Task: estimate the r²SCAN+rVV10 shifted to the HSE06 gap result for ThPm3K3Se8 in R-3m.
Answer: RI (long-wavelength limit) 2.29, electronic part of the relative permittivity (εel) 5.24, RI at 589 nm 2.45, optical anisotropy Δn in the long-wavelength limit 0.176, refractive-index anisotropy at 589 nm 0.242 and photon energy at which the direct absorption coefficient reaches 1 μm⁻¹ 3.15 eV

Task: estimate the r²SCAN+rVV10 result for C4H4N2O10V4Zn in Cmcm.
Answer: Zn-site Vzz -4.89 ×10²¹ V/m², asymmetry parameter η of the Zn EFG tensor 0.16, magnitude of the Zn quadrupole coupling constant 14.4 MHz, highest NQR transition frequency for Zn 4.31 MHz, V-site Vzz 6.39 ×10²¹ V/m² and asymmetry parameter η of the V EFG tensor 0.39

Task: estimate the r²SCAN result for W4V3Nb in P4/mmm.
Answer: ρλ figure of merit along the worst transport axis 6.61 ×10⁻¹⁶ Ω m²

Task: estimate the r²SCAN result for PdTi3C2 in P6_3/mmc.
Answer: 3d-projected local density of states at the Fermi level per eV per titanium atom 1.00, 4d-projected local density of states at the Fermi level per eV per palladium atom 0.29 and 2p-projected local density of states at the Fermi level per eV per carbon atom 0.10

Task: estimate the r²SCAN result for La3O3(PO4) in C2/m.
Answer: number of 5d electrons per lanthanum atom in filled states 1.1, band center ε_5d − E_VBM of occupied La states -1.80 eV, number of 4f electrons per lanthanum atom in filled states 0.2, band center ε_4f − E_VBM of occupied La states -0.95 eV, number of 3p electrons per phosphorus atom in filled states 1.0 and band center ε_3p − E_VBM of occupied P states -5.01 eV

Task: estimate the r²SCAN result for La2Pt4Ge3Bi in P-4m2.
Answer: CIELAB lightness L* 74, colour parameter a* 2, CIE b* 6 and chroma (C*ab) 6

Task: estimate the r²SCAN result for LaNi2Ga in Pmma.
Answer: interband ε2 at 3 eV 13 and interband ε2 at 5 eV 7.1

Task: estimate the r²SCAN result for AgRuPu2 in P4/mmm.
Answer: mean ε2 over 800–2500 nm (interband only, no Drude term) 41